Cd3Hg3Zn2Se8 (space group Cmm2), +0.8% biaxial strain in the (001) plane; PET-OMat-S (machine-learned potential); volume: 28.7 A^3/atom
trigonal ordered Ga0.75Al0.25P (space group P3m1, no. 156); PBEsol; theoretical energy band gap: 1.35 eV
19H-SiC; HSE06@PBE; theoretical energy band gap: 2.91 eV [measured: SiC (6H, P63mc): band gap = 3.0 eV (300 K)]
orthorhombic RbTiSSe (space group Pmm2, no. 25); SevenNet-0 (machine-learned potential) (remark: without LO-TO splitting); ω_max(Γ): 304 cm-1
monoclinic CrMoN2 (space group Cm, no. 8), ε_biax = -1.2% in the (100) plane; PBEsol; volume: 8.8 A^3/atom
monoclinic ordered Hf0.75Ti0.25N (space group C2/m, no. 12); PBE; shortest Hf nearest-neighbour distance: 2.212 Å; first-shell Hf bond distance (max.): 2.298 Å
SnGeS2 (space group P4/mmm); PET-OMAD-S (machine-learned potential); minimum optical phonon frequency ω_min at the Γ point (imaginary modes negative): -140.3 cm-1
hexagonal ZrSiC2 (space group P63mc, no. 186), ε_biax = +1.5% in the (0001) plane; PBE; perpendicular strain ε⊥ along the (0001) normal: -0.789 %
trigonal Y2InN3 (space group P-3m1, no. 164); r2SCAN; volume: 13.9 A^3/atom
tetragonal LaRhGe3 (space group I4mm, no. 107), ε_biax = +1.5% in the (110) plane; PBEsol; DOS within ~0.2 eV of EF: 0.319 states/eV per atom; total energy per atom referenced to zero strain: 4.837 meV per atom; mean biaxial stress (tension positive): 2.715 GPa
monoclinic WTiCN (space group P2/m, no. 10); r2SCAN; volume: 10.0 A^3/atom
CoNiSi (space group F-43m); PBE; volume: 12.9 A^3/atom
trigonal Cd2ZnSe3 (space group P3m1, no. 156); PBEsol; lattice parameter a: 4.186 Å; unit-cell edge length c: 20.75 Å; theoretical density: 5.558 g/cm3; mean nearest-neighbour distance: 2.539 Å; shortest Zn nearest-neighbour distance: 2.444 Å; first-shell Zn bond distance (max.): 2.519 Å
hexagonal Na4NCl (space group P-6m2, no. 187); PBE; lattice parameter a: 4.346 Å; theoretical density: 1.792 g/cm3; mean nearest-neighbour distance: 2.596 Å
hexagonal ordered Pt2Ge1.5Si1.5 (space group P-6m2, no. 187), uniaxially strained by +2% along [11-20]; PBE; unit-cell edge length c: 12.34 Å; theoretical density: 10.34 g/cm3; mean nearest-neighbour distance: 2.526 Å; shortest Pt nearest-neighbour distance: 2.474 Å; first-shell Pt bond distance (max.): 2.785 Å; strain averaged over the two transverse directions: -0.822 %
Ba2ZrPbO6 (space group Fm-3m), -3% biaxial strain in the (001) plane; GW (G0W0 from PBEsol); theoretical direct gap Eg,dir: 3.518 eV